DFT results

- Ce2Ni2Sn (Immm), (001) surface, 3.9 Å film: PBEsol+SOC surface formation energy 1.32 J m⁻²
- AlSi2Zr2 (100) (#71), 7.7 Å slab: PET-OMAD-S (machine-learned potential) surface formation energy 1.81 J m⁻²
- MoNbTiZn (110) (#99), 4.6 Å slab: r²SCAN surface formation energy 2.15 J m⁻²
- Mo2N3Zr (#193), Ru_{Mo}, 1 out of 12: r²SCAN lattice parameter a 5.081 Å, c-axis length 5.740 Å, average distance from the impurity site to the 6 nearest atoms 2.213 Å, change in average atomic volume 0.009 %
- CuS3ScSn (110) (#36), 7.2 Å slab: MACE-MPA-0 (machine-learned potential) surface formation energy 0.30 J m⁻²
- As2Ni4SbSr (#123), neutral O_{i}, 32 atoms per supercell: GGA-PBEsol average DOS within approximately ±0.4 eV of the Fermi level 0.704 states/eV per atom
- Nb8TaTi2, (001) surface slab, ~12 Å thick, indexed on the ordered crystal's axes: GGA-PBEsol average DOS within approximately ±0.2 eV of the Fermi level 1.483 states/eV per atom
- AlGa3Te2Se2 (P1): HSE06+D3 atomic volume 28.1 Å^3/atom
- HfTi4NbN6 (P3m1), Bi substituting for Ti (site 1 of 4), 1 in 16: HSE average DOS within approximately ±0.4 eV of the Fermi level 0.320 states/eV per atom
- Ta15W (#221), Nb_{Ta} (site 1 of 4), 1 out of 30: rev-vdW-DF2 average DOS within approximately ±0.4 eV of the Fermi level 1.253 states/eV per atom
- Fe4Mo3NbTi4 (#10): GGA-PBEsol atomic volume 14.3 Å^3/atom
- CsI2 (#12): GGA-PBEsol atomic volume 54.1 Å^3/atom
- HfZr4Ag (P4/mmm): HSE calculated electronic band gap 0.00 eV
- Cu6Pt5Zn (001) (#71), 11.4 Å slab: PET-OMat-S (machine-learned potential) surface formation energy 1.70 J m⁻²
- NbMo2Al8, (100) film, about 14 Å thick (on the ordered crystal's own axes), with Cu for the outermost Al: HSE electron work function 4.51 eV
- BrHHfS (#160), two-dimensional crystal, 2-layer slab: MS1 (remark: doubtful) CBM depth below vacuum 5.74 eV